We ran PBE on Sn substituting for Sb in SrHfSb2Te2 (space group P4mm) (1 in 8) and found that its energy of substitution is 0.33 eV. When V substituting for W in a sheet of WSe2 (1 in 12) is calculated with PBEsol (remark: doubtful: it includes the strain energy of another functional's geometry), the energy of substitution is -0.26 eV. When selenium incorporated on the antimony sublattice in InGaAsSb (space group P3m1) (1-in-9 replacement) is calculated with PBE, the energy of substitution is -0.36 eV. When arsenic incorporated on the germanium sublattice in Ti2Pt2GeSi (space group P-4m2) (1-in-4 replacement) is calculated with optB88-vdW (remark: doubtful: it includes the strain energy of another functional's geometry), the energy of substitution is 0.81 eV. We ran PBEsol on gold incorporated on the copper sublattice in MoIrCuAl6 (space group Cm) (1-in-4 replacement) (remark: doubtful: it includes the strain energy of another functional's geometry) and found that its energy of substitution is -0.81 eV. When nitrogen incorporated on the oxygen sublattice (next to 1 Pt and 2 Ru) in RuPtO4 (space group Cmmm) (1-in-16 replacement) is calculated with PBE (remark: doubtful: it includes the strain energy of another functional's geometry), the energy of substitution is 1.99 eV. We ran PBE on gallium incorporated on the zinc sublattice in MgZnF4 (space group Cmmm) (1-in-4 doping, with -2% equibiaxial strain parallel to (001), a {001} plane of the underlying tetragonal lattice) and found that its energy of substitution is 1.49 eV. When C substituting for N (next to 2 Hf and 4 Sc) in HfSc3N4 (space group Pm-3m) (1 in 16) is calculated with SevenNet-0 (machine-learned potential), the energy of substitution is 2.32 eV. We ran PET-MAD-S 1.6 (machine-learned potential) on selenium incorporated on the sulfur sublattice in ullmannite (NiSbS) (1-in-8 replacement) and found that its energy of substitution is 0.24 eV. When lithium incorporated on the magnesium sublattice (site 1 of 2) in MgZn2O3 (space group P3m1) (1-in-6 replacement) is calculated with WC (remark: doubtful: it includes the strain energy of another functional's geometry), the energy of substitution is 3.43 eV. When manganese incorporated on the cobalt sublattice in fluorite-type CoSi2 (1-in-8 replacement) is calculated with PET-OMat-S (machine-learned potential), the energy of substitution is 1.29 eV. When tellurium incorporated on the phosphorus sublattice in cubic AlP (1-in-16 replacement) is calculated with PBE, the energy of substitution is 1.52 eV.